Computed values

crystal; case; functional; remark; result
otherwise hydrogen-covered germanium (110) face; band of the bend of GeH bonded to three Ge (6 modes per cell) at the reacting site after the step Si2H6(g) → Si2H5* + H* (at two bonded surface atoms (bare Ge and bare Ge)), lateral cell size 1.4 nm²; rev-vdW-DF2; "not checked against measurements; the product may have lower forms"; out-of-plane IR intensity per cell 3.1 km/mol
non-crystalline SiO2 carrying 4.1 OH per nm² of surface; adsorbed product of the step O-H* + (O)2TaCl3* → (O)3TaCl2* + HCl (earlier: TaCl5 binds at O-H and loses Cl as HCl, then the grafted group loses Cl as HCl to another O-H), adsorbate coverage of 0.69 per nm²; r2SCAN on r2SCAN+rVV10 geometries; "one small patch, and a learned potential made the glass; the surface is metastable, as it has a lower form; the product may have lower forms"; ΔVL on adsorption with respect to the adsorbate-free substrate 0.13 eV
amorphous In2O3 (a-In2O3); "In atom (bonded to 5 O; 3.13 Å from the defect) at interstitial H (charge -1; as a hydroxyl; nearest metals In at 2.7 Å, In at 2.7 Å, In at 2.8 Å, In at 3.0 Å and In at 3.1 Å)"; r2SCAN; "not checked against measurements; a learned potential made the glass; it may ionize in a larger cell; metals trap two of the electrons, and in HSE06 such forms are almost never as stable as charge +1; without the cell's charged background, about 0.2 eV higher per unit of positive charge; with the core hole its sign may differ"; "initial-state ΔBE(In 1s) vs. the In mean in the defect-free film -0.11 eV; initial-state In 1s core-level binding energy shift relative to the same atom in the defect-free structure 0.13 eV"
cleavage of the Si–Si bond in the Si cluster model Si(SiH3)2(OH)-SiH3 by HF in water; 1 M etchant, 3 more waters treated explicitly, associative channel; B3LYP-D4/C-PCM; this method missed its lab check; ΔG at 25 °C from the lower to the upper of the two points defining the ωB97M-V barrier 108.8 kJ mol⁻¹
amorphous Al2O3 with 7.2 OH per nm²; reaction InCp → In* + C5H5* (InCp = (cyclopentadienyl)indium), 1.11 nm² cell; r2SCAN+rVV10; "this method missed its lab check on barriers; a higher saddle may lie on the way; one patch of a glass that a learned potential made; other bonds change too; the adsorbed molecule has a nearly broken bond; the slab has a lower form"; Ea from the adsorbed state 0.89 eV
gaseous Mg(tBu)Cl; name: (tert-butyl)chloromagnesium; binary-encounter-Bethe (BEB) theory on Hartree-Fock orbitals with an ωB97M-V threshold; not checked against measurements; "Maxwell-averaged electron ionisation rate coefficient ⟨σv⟩ at Te = 2 eV 5.4e-16 m³/s; Maxwell-averaged electron ionisation rate coefficient ⟨σv⟩ at Te = 3 eV 3.9e-15 m³/s; Maxwell-averaged electron ionisation rate coefficient ⟨σv⟩ at Te = 5 eV 2.4e-14 m³/s; Maxwell-averaged electron ionisation rate coefficient ⟨σv⟩ at Te = 10 eV 1.2e-13 m³/s"
Ge-Ge bond breaking by H3PO4 in aqueous germanium etching (cluster model GeH2(GeH3)-GeH3); with 3 extra water molecules treated explicitly, 1 mol L⁻¹ etchant, direct pathway involving no adduct; ωB97M-V/C-PCM//B3LYP-D4; "this method missed its lab check; ωB97M-V's barriers for Ge and SiGe are far above those from measured etch rates"; "activation free energy at 25 °C (largest rise from the reactants or any earlier minimum) 182.2 kJ mol⁻¹; log10 of the reaction rate per bond in 1/s from the Eyring equation at 25 °C with 1 M etchant -19.1"
gaseous Si(OH)2(OMe); name: dihydroxo(methoxo)silicon; PBE0-D3(BJ)//ωB97X-D3(BJ); not checked against measurements; "ionisation energy (vertical) 8.04 eV; adiabatic ionization energy 6.57 eV; vertical EA 0.50 eV; electron affinity (adiabatic) 1.24 eV; vertical electron detachment energy of the anion 2.06 eV"